Computed values

- BiZnVO5 [P21/c]: r²SCAN+U average volume per atom 14.0 Å^3/atom
- ZrNbCo4 [F-43m], (210) face: DFT (r2SCAN) surface energy σ 2.55 J/m2
- PrCu2Ge2 [I4/mmm]: DFT (r2SCAN) (remark: 4f levels left out) computed energy band gap 0.00 eV
- Hg8Zn3RhSe12 [P1]: r²SCAN+rVV10 average volume per atom 26.6 Å^3/atom
- Cd3BeTe4 [I-42m]: r²SCAN with spin-orbit coupling r2SCAN k-linear spin-splitting coefficient at the CBM 0.04 eV Å, Rashba-like share of the spin pattern at the bottom of the conduction band (r2SCAN meta-GGA) 0.00 %, valence-band-edge valley splitting calculated with r²SCAN 0.000 meV
- AuSi [Pnma], (010) face: DFT (r2SCAN) surface energy σ 0.70 J/m2
- Ba3SeO6 [R-3]: DFT (r2SCAN) incompressibility 106 GPa
- FeSiB [Cmcm], (131) face: DFT (r2SCAN) work function Φ 4.58 eV